| Formula | Symmetry | Theory | Remark | Mixing energy relative to Be2Sn2PAs3 and Be2Pb2PAs3 in the C2 structure [meV/atom] |
|---|---|---|---|---|
| PbSnBe2PAs3 | P1 | DFT (LDA) | doubtful: it includes the strain energy of another functional's geometry | 0.912 |